DFT results

Compound  Symmetry  System  Functional  Remark  Calculated bandgap [eV]
In2Ga4As3Sb3  P31m  (10-10) surface, 19.1 Å film  HSE06  -  0.9
NiV2Se4(010)  C2/m, no. 12  thickness t = 8.3 Å  r2SCAN  -  0.0
RuB2  -  (110) slab, approx. thickness 7 Å, P instead of the outermost B  HSE06  -  0.0
BeHgS2(100)  Pmn2_1, no. 31  thickness t = 7.4 Å  HSE06  -  3.0
ordered GeSe0.75Te0.25  P2_1/m, no. 11  -  rev-vdW-DF2  doubtful: two programs disagree under rev-vdW-DF2  0.5
ZrNi2Si2  Fmmm, no. 69  -  HISS  -  0.0
tetragonal Pt2Si  -  -  HSEsol  -  0.0
YRhPdIn(110)  F-43m, no. 216  thickness t = 4.7 Å  HSE06  -  0.0